Simulation summary

Crystal  Case  Theory  Remark  Energy relative to bulk rutile (P42/mnm) and isolated H₂O at 0 K [meV per cation]  Excess energy of the underlying bulk polymorph over bulk rutile (P42/mnm) [meV per cation]
free-standing (111)-cut slab of Pbca TiO₂ (brookite) containing 4 layers of metal atoms  indexed with a = 9.2 Å, b = 5.4 Å, c = 5.1 Å, coverage of 7 H₂O per 74 Å² on each surface  r2SCAN on r2SCAN+rVV10 geometries  not checked against measurements; these methods wrongly put other TiO2 phases below rutile  -161.7  -28.7